{"formula": "wet-etch step in which HF in water breaks the Ge-O bond of the GeO cluster model Ge(OH)-OGeOH", "case": "associative pathway, 3 additional explicit waters, etchant concentration 1 mol/L", "xc": "r2SCAN-D4/SMD//B3LYP-D4", "remark": "this method missed its lab check; no saddle was found, so a constrained structure stands in for it", "free energy of activation from the separated reactants to the first transition state at 25 °C (Ge–F bond formation with 2 hydrogen transfers) [kJ mol⁻¹]": 18.1, "Gibbs energy of the fourth transition state relative to the separated reactants (Ge-O forms and Ge-O breaks, 25 °C) [kJ/mol]": -11.5}
{"formula": "aqueous-phase Si-O bond-breaking reaction between the H2PO4⁻ anion and Si(OH)3-OH", "case": "associative pathway, 3 additional explicit waters, etchant concentration 1 mol/L", "xc": "PBE0-D3(BJ)/SMD//B3LYP-D4", "remark": "this method missed its lab check", "Gibbs free energy change at 25 °C from the separated reactants to transition state 1 (Si-O bond-forming step) [kJ mol⁻¹]": 38.6, "G_rel of the 1st intermediate (adduct, T = 25 °C, referenced to separated reactants) [kJ mol⁻¹]": 37.6, "Gibbs free energy change from the isolated reactants to the second transition state (involving 2 H transfers) at 25 °C [kJ mol⁻¹]": 54.2, "G_rel of intermediate 2 (adduct, 25 °C, reference: reactants at infinite separation) [kJ mol⁻¹]": 48.0, "G_rel of the 3rd intermediate (adduct, T = 25 °C, zero at isolated reactants) [kJ mol⁻¹]": 45.8}
{"formula": "aqueous cleavage of the B-O bond of BF2-OSi(OH)3 (a cluster model of borosilicate glass) by OH⁻ with N(CH3)4⁺", "case": "extra explicit H2O: 3, etchant: 1 mol/L, preassociated, mechanism: associative", "xc": "ωB97M-V/SMD//B3LYP-D4", "remark": "this method missed its lab check; no saddle was found, so a constrained structure stands in for it; in ωB97M-V/SMD it lies below a neighboring minimum, so is no barrier from that side", "free energy of activation from the separated reactants to the first transition state at 25 °C (B–O bond formation with 2 hydrogen transfers) [kJ mol⁻¹]": -29.3}
{"formula": "the aqueous oxidation of the Si-Si bond of Si(SiH3)F2-SiH3 (a cluster model of silicon) by HO2⁻", "case": "6 further explicit waters, etchant at 1 mol/L, multistep oxidation", "xc": "r2SCAN-D4/SMD//B3LYP-D4", "remark": "this method missed its lab check; no saddle was found, so a constrained structure stands in for it", "Gibbs free energy change at 25 °C from the separated reactants to transition state 1 (Si-O bond-forming step) [kJ mol⁻¹]": 21.5}